compound, symmetry, system, method, result
Sr₃LaAl₃TaO₁₂, #38, -, DFT-r2SCAN, shear modulus 112 GPa; Young's modulus 280 GPa
Nb₅Se₂, #139, -, r²SCAN+rVV10, ΔEf -0.53 eV/atom
Ti₂Sn₃O₁₀, #35, Rh_Ti, "the study of a defect (r²SCAN, against HSE06's band edges)", defect formation energy at mid-gap under the most favorable growth conditions 0.31 eV
Sr₄SiN₄, #2, -, DFT-r2SCAN, ΔEf -1.01 eV/atom
CdIn₂GeAs₄, #121, -, HSEsol, atomic volume 26.1 A^3/atom
BaCuSiTe₃, #7, "neutral V_Te, μ_Te at the Te-rich limit", r²SCAN+rVV10, ΔEf 1.91 eV
Tl₃Cu₃Ta₂S₈, #5, -, DD-RSH-CAM with spin-orbit coupling, calculated electronic band gap 3.13 eV
(1 0 0)-oriented Ruddlesden-Popper Sr₂ZrO₄ surface, -, -, DFT-r2SCAN, E_surf 0.99 J/m^2
(3 1 0)-oriented Ca₃Ni₄Ge₄ surface, #217, non-spin-polarized, DFT-r2SCAN, E_surf 1.21 J/m^2
Fe₆CoGe, #166, -, DFT-r2SCAN, minimum swap energy ΔE_swap over pairs of unlike atoms -0.24 eV
Mg₆Ge₂Si, #71, -, r²SCAN+rVV10, calculated electronic band gap 0.40 eV
(1 1 2)-oriented Mn₅SiB₂ surface, #140, slab: large, RPBE, Cl adsorption energy (RPBE) -2.01 eV